First-principles data

1. AlN (P63mc), (11-22) surface, wurtzite structure, 18.4 Å slab, relaxed in the 1×1 cell, a corrugated cut whose sides interlock by 0.31 Å, with Al outermost on one side and N on the other, on the side cut with Al outermost, for the Al atom 0.93 Å below the outermost atom: DFT-r2SCAN (remark: may depend on the slab's thickness) out-of-plane displacement Δz from the bulk site (positive outward) 0.07 Å, lateral atomic relaxation from the bulk-truncated position 0.15 Å, net Bader charge 2.03 e, nearest Al–N separation 1.833 Å, magnetic moment on the atom 0.04 μ_B
2. Rh (Fm-3m), kink in the A step (close-packed, with a square microfacet) on the (111) surface, unreconstructed, from the vicinal (15 13 23) surface with kinks 12.0 Å apart and terraces 8.7 Å wide, mean over the Rh atoms with 9 neighbours within 3.20 Å: DFT-PBEsol displacement Δz from the ideal bulk site along the outward normal of the vicinal surface -0.07 Å, mean bond strain with respect to the bulk crystal -0.9 %, centroid of the occupied d-projected DOS with respect to EF -2.61 eV
3. Co (P6_3/mmc, no. 194), close-packed steps, alternately of type A and type B, between (0001) terraces, unreconstructed, one layer high, from the vicinal (01-14) surface with terraces 4.2 Å wide, with two sorts of step in turn, for the Co atom with 9 neighbours within 2.92 Å: DFT-PBEsol displacement Δz from the ideal bulk site along the outward normal of the vicinal surface -0.04 Å, mean bond strain with respect to the bulk crystal -1.2 %, centroid of the occupied d-projected DOS with respect to EF -2.06 eV, magnetic moment on the atom 1.70 μ_B
4. SiO2(101) surface (P4_12_12, no. 92), α-cristobalite structure, 16.1 Å slab, relaxed in the 1×1 cell, cut between atomic planes 0.43 Å apart, with O outermost on both sides, for the Si atom 1.05 Å below the outermost atom: DFT-r2SCAN (remark: may depend on the slab's thickness; the slab may have begun to change phase, so it may depend on the thickness; the clean faces are a reconstruction, which may need heat to form) out-of-plane displacement Δz from the bulk site (positive outward) 0.01 Å, lateral atomic relaxation from the bulk-truncated position 1.37 Å, net Bader charge 3.23 e, nearest Si–O separation 1.617 Å